Within r2SCAN meta-GGA, orthorhombic B4 Eu3 H12 O3 [Cmc2₁] is found to have a magnetic moment of 0.95 μB per atom.
Within r2SCAN meta-GGA, tetragonal Ge2 La5 Sb1 [I4/mcm] is found to have a magnetic moment of 0.45 μB per atom.
CaMnGe3 [P63/mmc] was studied in r2SCAN meta-GGA, where its magnetic moment equals 0.51 μB per atom.
Within r2SCAN meta-GGA, tetragonal Ca1 Fe1 Ge2 Rh1 [I-4m2] is found to have a magnetic moment of 0.00 μB per atom.